Simulation summary

Within transition-state theory on r2SCAN+rVV10, the reaction [C6H6N]* + Ru(chd)(CO)3 → [C6H6N]Ru(chd)(CO)2* + CO (Ru(chd)(CO)3 = tricarbonyl(1,3-cyclohexadiene)ruthenium) at a full inhibitor layer of aniline (bound by aniline → C6H6N* + ½ H2; 4.5 per nm²) on pristine TiN(100) (1.78 nm² cell, gas at 10 Pa) (remark: not checked against measurements; from a constrained structure, not a true saddle; with estimated vibrations) is found to have a log10 of the attempt frequency for reaction from the adsorbed state in s⁻¹ at 250 °C of 11.3 and a decadic logarithm of the rate coefficient in s⁻¹ for reaction out of the adsorbed state at 250 °C of -34.1.
Within rev-vdW-DF2//r2SCAN+rVV10, HfCl4 adsorbed on a full inhibitor layer of 1,2-ethanedithiol (bound by ethanedithiol + OH* → C2H5S2* + H2O; 3.3 per nm²), less one molecule per cell, on amorphous HfO2 surface bearing 6.7 OH groups per nm² (1.19 nm² cell) (remark: not checked against measurements; one patch of a glass that a learned potential made) is found to have an adsorption energy for molecular (undissociated) adsorption, negative if favourable of -1.07 eV.
Within transition-state theory on rev-vdW-DF2//r2SCAN+rVV10, the reaction O-H* + Mn(iPr-amd)2 → O-Mn(iPr-amd)* + HiPr-amd (Mn(iPr-amd)2 = bis(N,N'-diisopropylacetamidinato)manganese) on methylated amorphous SiO2 with 2.8 × 10¹⁴ Si-CH3/cm² and 1.4 × 10¹⁴ OH/cm² (SiOCH model) (1.45 nm² cell, gas at 10 Pa) (remark: this method missed its lab check on sticking probabilities; an upper limit; no saddle was found; one patch of a glass that a learned potential made; the slab may have a lower form) is found to have a log10 of the reactive sticking probability at 250 °C of 0.0.
Within r2SCAN+rVV10, the reaction WF6 → WF5* + F* at a full inhibitor layer of acetylacetone (enol) (bound by Hacac → C5H7O2* + ½ H2; 2.7 per nm²) on bare W(110) (1.48 nm² cell) (remark: not checked against measurements; the inhibitors move aside, over an unknown barrier) is found to have a ΔE_rxn (separated reactants → adsorbed products) of 0.18 eV.